Simulation summary

tetragonal Cd₃Sn₂SeTe₄ (I4mm, no. 107) | PBEsol | density of states N(E) averaged over approximately EF ± 0.2 eV: 0.193 states/eV per atom
monoclinic Ni₄InSb (nickel indium antimonide) (C2/m, no. 12) | HSE06 | density of states N(E) averaged over approximately EF ± 0.2 eV: 0.364 states/eV per atom
TiP-type ZrAs (P6₃/mmc, no. 194), input structure in space group P63/mmc | PBEsol | density of states N(E) averaged over approximately EF ± 0.2 eV: 0.307 states/eV per atom
3R-TaS₂, (0001)-plane biaxial strain: +1% | HSEsol | density of states N(E) averaged over approximately EF ± 0.2 eV: 0.632 states/eV per atom | ⟨vF⟩: 3.241 10⁵ m/s
hexagonal YZrSnC (yttrium zirconium tin carbide) (P6̄m2, no. 187), lattice fixed to that of ScZrSnC | BEEF-vdW | density of states N(E) averaged over approximately EF ± 0.2 eV: 0.293 states/eV per atom
tetragonal HfVN₂ (hafnium vanadium nitride) (I4₁/amd, no. 141) | r2SCAN+rVV10 (remark: not the ground state) | density of states N(E) averaged over approximately EF ± 0.2 eV: 0.626 states/eV per atom | spin polarisation of the electronic states near the Fermi level: 69.94 % | largest local magnetic moment (spin contribution): 1.830 μ_B
trigonal Zr₃S₃Se₂Te (P3m1, no. 156), (0001) in-plane biaxial strain of -2.4%, no out-of-plane cell relaxation | r2SCAN+D3(BJ) | density of states N(E) averaged over approximately EF ± 0.2 eV: 0.180 states/eV per atom | elastic strain energy: 11.90 meV per atom | average in-plane stress (tensile positive): -3.393 GPa
hexagonal Sc₂N (scandium nitride) (P6₃mc, no. 186) | r2SCAN+D3(BJ)-ATM | density of states N(E) averaged over approximately EF ± 0.2 eV: 0.698 states/eV per atom
monoclinic SnGe₃C₂ (Cm, no. 8) | LDA | density of states N(E) averaged over approximately EF ± 0.2 eV: 0.257 states/eV per atom
TiGe2 (I4/mmm), on the lattice of WGe2 | HSE06 | density of states N(E) averaged over approximately EF ± 0.2 eV: 0.639 states/eV per atom | ⟨vF⟩: 5.922 10⁵ m/s
tetragonal Mg-Ti-Pd-In compound MgTiPdIn (P4mm, no. 99) | PBEsol | density of states N(E) averaged over approximately EF ± 0.2 eV: 0.854 states/eV per atom | Hill shear modulus: 35.64 GPa | Hill-averaged Young's modulus: 93.43 GPa | elastic stiffness constant C11: 113.4 GPa | elastic stiffness constant C12: 65.65 GPa | elastic stiffness constant C13: 70.75 GPa
ZrCoNiSi2 (I-4m2), +2% uniaxial strain along [001], other dimensions held | PBEsol | density of states N(E) averaged over approximately EF ± 0.2 eV: 0.724 states/eV per atom | spin polarisation of the electronic states near the Fermi level: 13.55 % | largest local magnetic moment (spin contribution): 0.325 μ_B | elastic strain energy: 5.157 meV per atom | uniaxial stress σ (positive in tension): 5.901 GPa
tetragonal NbZrGe₂As₂ (P4mm, no. 99), lattice fixed to that of HfZrGe₂As₂ | OFR2 | density of states N(E) averaged over approximately EF ± 0.2 eV: 0.269 states/eV per atom
tetragonal Ca-Zn-Ga compound Ca₃Zn₂Ga (P4/mmm, no. 123) | MS-B86bl | density of states N(E) averaged over approximately EF ± 0.2 eV: 0.530 states/eV per atom
rhombohedral ZrSn₂Se₆ (zirconium tin selenide) (R3̄, no. 148) | LDA | density of states N(E) averaged over approximately EF ± 0.2 eV: 0.203 states/eV per atom
trigonal Nb-V-W compound NbVW (P3̄m1, no. 164), applied [0001]–[11̄00] shear of +3.6% | LDA | density of states N(E) averaged over approximately EF ± 0.2 eV: 1.098 states/eV per atom | elastic strain energy: 4.096 meV per atom | shear stress component: 2.603 GPa
tetragonal Ag-Cu compound AgCu₅ (P4/mmm, no. 123), P = 5 GPa | r2SCAN+D3(BJ) | density of states N(E) averaged over approximately EF ± 0.2 eV: 0.277 states/eV per atom
tetragonal Au-Pd-Cu-Sn compound AuPdCuSn (I4̄m2, no. 119) | LDA (VWN) | density of states N(E) averaged over approximately EF ± 0.2 eV: 0.394 states/eV per atom | ⟨vF⟩: 8.835 10⁵ m/s
tetragonal TiRu₅Si₄ (titanium ruthenium silicide) (P4/mmm, no. 123) | r2SCAN | density of states N(E) averaged over approximately EF ± 0.2 eV: 0.268 states/eV per atom
LaAgAs (P63/mmc) | HISS | density of states N(E) averaged over approximately EF ± 0.2 eV: 0.745 states/eV per atom | Hill shear modulus: 41.71 GPa | Hill-averaged Young's modulus: 106.6 GPa | elastic stiffness constant C11: 162.5 GPa | elastic stiffness constant C12: 61.65 GPa | elastic stiffness constant C13: 56.67 GPa
tetragonal Ta-W compound Ta₅W (P4/mmm, no. 123) | PBEsol | density of states N(E) averaged over approximately EF ± 0.2 eV: 1.094 states/eV per atom
hexagonal Ru-Zn compound Ru₃Zn (P6̄m2, no. 187), (101̄0)-plane biaxial strain: +1% | HISS | density of states N(E) averaged over approximately EF ± 0.2 eV: 0.385 states/eV per atom | ⟨vF⟩: 7.256 10⁵ m/s | elastic strain energy: 4.802 meV per atom | average in-plane stress (tensile positive): 5.627 GPa
hexagonal Nb₂ZnC (niobium zinc carbide) (P6₃/mmc, no. 194), (101̄0) in-plane biaxial strain of +2%, no out-of-plane cell relaxation | r2SCAN+rVV10 | density of states N(E) averaged over approximately EF ± 0.2 eV: 0.345 states/eV per atom | elastic strain energy: 13.44 meV per atom | average in-plane stress (tensile positive): 7.214 GPa
cubic Pd-Au-In compound PdAu₂In (Fm3̄m, no. 225) | optB86b-vdW | density of states N(E) averaged over approximately EF ± 0.2 eV: 0.338 states/eV per atom | ⟨vF⟩: 11.31 10⁵ m/s | energy per atom referenced to the P4/mmm structure: 60.61 meV per atom